1. AlH(CH₃)₂ on the Al/Rh-terminated (110) surface of RhAl at an initial PF₃ coverage of 3.0 nm⁻², 1.01 nm² cell: rev-vdW-DF2 minimum adsorbate–surface Al–Rh distance 2.55 Å, shortest Al_ads–Al_surf distance 3.06 Å, minimum adsorbate–surface H–Rh distance 1.65 Å, d(Al–C) in the adsorbate 1.98 Å, d(Al–H) in the adsorbate 2.01 Å
2. AlF2 adsorbed on Rh(100): rev-vdW-DF2 minimum adsorbate–surface Al–Rh distance 2.56 Å, minimum adsorbate–surface F–Rh distance 2.36 Å, longest Al–F bond in the adsorbed species 1.73 Å